1. Se-doped InGaZnO4 (R3m, 11.1% of Ga sites substituted, 1.4×10²¹ cm⁻³), crystal with Ga and Zn in separate layers, periodic array of neutral dopants, at the undoped r2SCAN lattice, site symmetry m, no spin-orbit coupling: LAK on r²SCAN geometries (remark: not checked against measurements; another form is close in energy, and other methods may prefer it) theoretical mean energy of the majority-spin Se p level in the gap above the valence band edge 0.81 eV, theoretical minimum energy of the majority-spin Se p impurity band in the band gap, measured from the valence-band edge 0.77 eV, theoretical maximum energy of the majority-spin Se p-derived gap states above the VBM 0.84 eV, in-gap Se p-level filling (majority spin) 100 %, majority-spin Se p gap-level weight on Se 42 %